Computed values

Q: What does r²SCAN give for an O atom (neighbours Ga at 1.83 Å (which has 4 O), Ga at 1.85 Å (3 O), Zn at 2.09 Å (5 O); 3.67 Å from the defect) at an O vacancy (charge +1; the missing O was bonded to 1 In and 3 Ga; nearest metals Ga at 2.0 Å, Ga at 2.3 Å, Ga at 2.4 Å, In at 2.5 Å and Ga at 3.7 Å) in a-InGaZnO4 (remark: a learned potential made the glass; it may ionize in a larger cell; this form is never the stable one in HSE06)?
A: The s-channel spin population in the atom's projector augmented-wave sphere is 0.006 electrons and the on-site p spin magnetisation within the PAW radius is 0.041 electrons.